{"compound": "Y2AlTeSeBr3Cl2", "space_group": "P-1", "method": "Meep, on r2SCAN with the gap of HSE06", "polarization extinction ratio (PER) of the wire grid at 193 nm [dB]": 42.6, "193 nm transmittance as a wire-grid polarizer [%]": 27}
{"compound": "Cs2GeTe3", "space_group": "C2/m", "method": "r2SCAN+rVV10", "heat of formation [eV per atom]": -0.8}
{"compound": "Sr2RhPd3Ge4", "space_group": "P-4m2", "method": "r2SCAN", "density [g cm⁻³]": 7.51, "cohesive energy per atom [eV per atom]": 4.42, "Fermi-level density of states [per eV per atom]": 0.57}
{"compound": "Rb2Si4O9", "space_group": "P-1", "measured": "Rb2Si4O9 (amorphous): shear modulus 18.2 GPa", "method": "r2SCAN", "rigidity modulus [GPa]": 11, "elastic modulus [GPa]": 27}